Simulation summary

compound, case, theory, remark, quadrupole coupling C_Q of ¹⁷O [MHz]
amorphous InGaZnO4 generated with a cooling rate of 270 K/ps, "O atom (bonded to 1 In, 1 Ga and 1 Zn at 1.81 to 2.07 Å), quenched sample no. 6, free of defects", HSE06 on r2SCAN geometries, such values missed their lab check; a learned potential made the glass, 5.40